{"compound": "Y5Ir2", "space_group": "P-1", "system": "Ru substituting for Ir, 1 in 8", "method": "MACE-MPA-0 (machine-learned potential)", "substitution energy E_sub [eV]": 1.07}
{"compound": "Cs₂Ba₃Cu₂Sb₂S₁₀", "space_group": "P1̄, #2", "system": "Br(S) (site 1 of 5), 1 out of 20", "method": "HSE06", "substitution energy E_sub [eV]": 0.23}
{"compound": "CaTi2O4-type MgAl₂O₄", "system": "Sb(Mg), 1 out of 10", "method": "LDA", "remark": "doubtful: it includes the strain energy of another functional's geometry", "substitution energy E_sub [eV]": 8.94}
{"compound": "Hf₃Zr₂Se₇Te₃", "space_group": "P3m1, #156", "system": "P(Se) (site 6 of 7), 1 out of 21", "method": "HSE06+D3(BJ)", "substitution energy E_sub [eV]": 1.69}
{"compound": "scandium silver selenide Sc₅AgSe₈", "space_group": "I4̄m2, #119", "system": "Zr(Sc) (4-fold site), 1 out of 10", "method": "PBEsol", "substitution energy E_sub [eV]": 1.57}
{"compound": "Nb2Mo2O11", "space_group": "R-3m", "system": "V substituting for Mo, 1 in 4", "method": "r2SCAN+D3(BJ)-ATM", "substitution energy E_sub [eV]": 1.16}
{"compound": "Cd₅S₃Te₂", "space_group": "R3m, #160", "system": "I(S) (site 2 of 3), 1 out of 12", "method": "r2SCAN", "remark": "doubtful", "substitution energy E_sub [eV]": 1.06}
{"compound": "intermetallic La₂Pd₃TiSn₄", "space_group": "C222, #21", "system": "Pb(Sn) (site 2 of 3), 1 out of 12", "method": "HSE06", "remark": "doubtful: it includes the strain energy of another functional's geometry", "substitution energy E_sub [eV]": 0.65}
{"compound": "vanadium nickel silicide VNi₂Si₃", "space_group": "P4̄m2, #115", "system": "Ti(V), 1 out of 4", "method": "PET-OMat-S (machine-learned potential)", "substitution energy E_sub [eV]": -0.95}
{"compound": "sodium boride Na₃B₂₀", "space_group": "P2/m, #10", "system": "C(B) (site 2 of 6), 1 out of 40", "method": "r2SCAN+rVV10", "substitution energy E_sub [eV]": -0.73}
{"compound": "hafnium zirconium niobium nitride HfZr₄NbN₆", "space_group": "P3m1, #156", "system": "C(N) (site 5 of 6), 1 out of 18", "method": "SevenNet-0 (machine-learned potential)", "substitution energy E_sub [eV]": 0.88}
{"compound": "europium iron silicide EuFe₂Si₂", "space_group": "I4/mmm, #139", "system": "Ru(Fe), 1 out of 10", "method": "PBEsol", "remark": "doubtful", "substitution energy E_sub [eV]": -0.37}
{"compound": "anti-CdI2-type Ta₂C", "system": "Re(Ta), 1 out of 18", "method": "PET-OMat-S (machine-learned potential)", "substitution energy E_sub [eV]": 1.01}
{"compound": "indium zirconium selenide In₂ZrSe₃", "space_group": "P2₁/m, #11", "system": "Sb(Se) (3-fold site), 1 out of 12", "method": "optB88-vdW", "substitution energy E_sub [eV]": 2.01}
{"compound": "delta′-NbN", "system": "Zn(Nb), 1 out of 18", "method": "PBEsol", "substitution energy E_sub [eV]": 3.41}
{"compound": "Ge₈SSe₇", "space_group": "Pm, #6", "system": "I(Se) (site 3 of 5), 1 out of 14", "method": "LDA", "remark": "doubtful: it includes the strain energy of another functional's geometry", "substitution energy E_sub [eV]": 0.38}
{"compound": "palladium silicide Pd₅Si", "space_group": "Cmcm, #63", "system": "Pb(Si), 1 out of 6", "method": "MACE-MPA-0 (machine-learned potential)", "substitution energy E_sub [eV]": 2.35}
{"compound": "calcium copper oxide CaCu₂O₃", "space_group": "Pmmn, #59", "system": "Ni(Ca), 1 out of 8", "method": "HSE06", "remark": "doubtful", "substitution energy E_sub [eV]": -4.53}
{"compound": "LiH2AsOF6", "space_group": "Imma", "system": "Ag substituting for Li, 1 in 4", "method": "r2SCAN+rVV10", "remark": "doubtful: it includes the strain energy of another functional's geometry", "substitution energy E_sub [eV]": 4.38}
{"compound": "Mn₆CN₂", "space_group": "P3̄1m, #162", "system": "Cl(N), 1 out of 6", "method": "SOGGA", "remark": "doubtful: it includes the strain energy of another functional's geometry", "substitution energy E_sub [eV]": 5.55}
{"compound": "barium strontium tin selenide BaSrSn₂Se₄", "space_group": "P2/m, #10", "system": "Ag(Sn) (site 1 of 2), 1 out of 8", "method": "PBEsol", "remark": "doubtful", "substitution energy E_sub [eV]": 1.31}
{"compound": "AlB₃N₄", "space_group": "P4̄3m, #215", "system": "Si(B), 1 out of 12", "method": "rVV10", "remark": "doubtful: it includes the strain energy of another functional's geometry", "substitution energy E_sub [eV]": 2.82}
{"compound": "intermetallic SrY₂Al₉", "space_group": "R3̄m, #166", "system": "Zr(Sr), 1 out of 4", "method": "r2SCAN", "substitution energy E_sub [eV]": 0.60}
{"compound": "scandium indium nitride Sc₃InN₄", "space_group": "Cmmm, #65", "system": "Ti(Sc) (site 3 of 3), 1 out of 12", "method": "r2SCAN+D3(BJ)-ATM", "substitution energy E_sub [eV]": 1.06}